Crystal & System & Method & Remark & Result \\
\hline
V_O in a-In-Ga-Zn-O (In:Ga:Zn = 4:2:3) & E$_{F}$ at CBM, ½O$_{2}$ as reference state, 168-atom structure no. 6 & HSE06 (relaxed in HSE06) & a learned potential made the glass; not checked against measurements; corrected for the glass's own relaxation & formation plus migration energy for long-range diffusion, from the lowest-energy site, charge state +2 3.31 eV \\
V_O defect in amorphous InGaZnO$_{4}$ with a low density of 5.24 g/cm³ & E$_{F}$ at CBM, ½O$_{2}$ as reference state, 168-atom structure no. 3 & HISS & a learned potential made the glass; not checked against measurements; corrected for the glass's own relaxation & formation plus migration energy for long-range diffusion, from the lowest-energy site, charge state +2 4.69 eV \\
H interstitial in amorphous Ga-Zn-O (Ga:Zn = 1:2) & E$_{F}$ at CBM, ½H$_{2}$ as reference state, 156-atom structure no. 6 & r²SCAN & a learned potential made the glass; the activation energy is too high, to judge by measurements; a lower path may be missing & formation plus migration energy for long-range diffusion, from the lowest-energy site, charge state +1 0.53 eV \\
hydrogen interstitial (H_i) in a-In-Ga-Zn-O with In:Ga:Zn = 2:2:1 & E$_{F}$ at CBM, ½H$_{2}$ as reference state, 168-atom structure no. 7 & HSE06 (relaxed in HSE06) & a learned potential made the glass; the activation energy is too high, to judge by measurements & formation plus migration energy for long-range diffusion, from the lowest-energy site, charge state +1 0.36 eV \\
hydrogen interstitial (H_i) in a-In-Ga-Zn-O with In:Ga:Zn = 2:3:1 & E$_{F}$ at CBM, ½H$_{2}$ as reference state, 174-atom structure no. 4 & DD-PBE0 & a learned potential made the glass; the activation energy is too high, to judge by measurements & formation plus migration energy for long-range diffusion, from the lowest-energy site, charge state +1 0.71 eV \\
interstitial H in amorphous In-Ga-Zn oxide (In:Ga:Zn = 10:1:1) & 177-atom sample no. 1, Fermi level at the conduction band minimum, against ½H2 & r²SCAN & a learned potential made the glass; the activation energy is too high, to judge by measurements & formation plus migration energy for long-range diffusion, from the lowest-energy site, charge state +1 -0.27 eV \\
V_O in amorphous Ga-Zn-O (Ga:Zn = 1:1 at. ratio) & sample mean, E$_{F}$ at the conduction-band edge, referenced to ½O$_{2}$ & HSE06 & a learned potential made the glass; not checked against measurements & formation plus migration energy for long-range diffusion, from the lowest-energy site, charge state +2 4.92 eV \\
H interstitial in amorphous In-Ga-O (In:Ga = 1:5) & E$_{F}$ at CBM, ½H$_{2}$ as reference state, 180-atom structure no. 4 & HSE06 & a learned potential made the glass; the activation energy is too high, to judge by measurements & formation plus migration energy for long-range diffusion, from the lowest-energy site, charge state +1 0.91 eV \\